When the B_{Si}-Be_{Si} associate in 4H-SiC (4H polytype, charge 0, spin 1/2, on the hexagonal site of Si and the hexagonal site of Si, about C1 symmetry, nucleus: Si with 4 C at 1.86 to 1.93 Å, 1.86 Å from the atom with the most spin) is calculated with r2SCAN on HSE06 geometries (remark: the cell is far too small for this state; the isotropic part lacks core polarization), the Si-29 contact hyperfine constant is 8.33 MHz and the anisotropic part b of the silicon-29 hyperfine interaction (where A∥ = a + 2b) is -0.70 MHz.

When C on Si's site next to Ge on Si's site in beta-Si3N4 (P63/m) (charge +1, spin 1/2, about C1 symmetry, nucleus: Si with 4 N at 1.73 Å, 1.73 Å from the atom with the most spin) is calculated with hybrid DFT (HSE06) (remark: the isotropic part lacks core polarization), the Si-29 contact hyperfine constant is 31.8 MHz and the anisotropic part b of the silicon-29 hyperfine interaction (where A∥ = a + 2b) is 0.55 MHz.

When the Se_{Si}-Se_{Si} associate in Si (charge +1, spin 1/2, about D3d symmetry, nucleus: Si with 4 Si at 2.35 to 2.37 Å, 2.35 Å from the atom with the most spin, mean of 12 alike) is calculated with PBEsol on HSE06 geometries (remark: probably depends on the cell's size; sensitive to the k-mesh; the isotropic part lacks core polarization), the Si-29 contact hyperfine constant is 2.54 MHz and the anisotropic part b of the silicon-29 hyperfine interaction (where A∥ = a + 2b) is -0.26 MHz.

When a Bi_{Si} center in sinoite (Si₂N₂O) (charge 0, spin 1/2, about C1 symmetry, nucleus: Si with 1 O at 1.63 Å and 3 N at 1.72 to 1.73 Å, 1.63 Å from the atom with the most spin) is calculated with DD-PBE0 on HSE06 geometries (remark: the isotropic part lacks core polarization), the Si-29 contact hyperfine constant is 16.2 MHz and the anisotropic part b of the silicon-29 hyperfine interaction (where A∥ = a + 2b) is -0.95 MHz.

When the P_{Si}-Ti_{Hf} associate in HfSiO₄ (I4₁/amd) (charge -1, spin 1, about Cs symmetry, nucleus: Si with 4 O at 1.60 to 1.63 Å, 3.51 Å from the atom with the most spin) is calculated with PBEsol on HSE06 geometries (remark: the isotropic part lacks core polarization), the Si-29 contact hyperfine constant is -6.05 MHz and the anisotropic part b of the silicon-29 hyperfine interaction (where A∥ = a + 2b) is -0.26 MHz.

We ran hybrid DFT (HSE06) on the Al_{Si}-Hᵢ associate in ZrSiO₄ (I4₁/amd) (charge -1, spin 1/2, about C1 symmetry, nucleus: Si with 4 O at 1.62 to 1.63 Å, 2.98 Å from the atom with the most spin) (remark: this charge is never the stable one; the isotropic part lacks core polarization) and found that its Si-29 contact hyperfine constant is -1.18 MHz and its anisotropic part b of the silicon-29 hyperfine interaction (where A∥ = a + 2b) is -0.43 MHz.

We ran DD-PBE0 on HSE06 geometries on the Si_{La}-Oᵢ associate in hexagonal La₂O₃ (P3̄m1) (charge +2, spin 1/2, about Cs symmetry, nucleus: Si with 4 O at 1.65 to 1.68 Å, part of the defect, 2.96 Å from the atom with the most spin) (remark: the isotropic part lacks core polarization) and found that its Si-29 contact hyperfine constant is 1.34 MHz and its anisotropic part b of the silicon-29 hyperfine interaction (where A∥ = a + 2b) is -0.41 MHz.

We ran PBEsol on HSE06 geometries on the Ga_{Si}-P_{Si} associate in α-quartz SiO₂ (charge +1, spin 1/2, about C1 symmetry, nucleus: Si with 4 O at 1.59 to 1.69 Å, 1.69 Å from the atom with the most spin) (remark: HSE06, which gave the structure, may spread the hole too far; the isotropic part lacks core polarization) and found that its Si-29 contact hyperfine constant is 22.6 MHz and its anisotropic part b of the silicon-29 hyperfine interaction (where A∥ = a + 2b) is -0.37 MHz.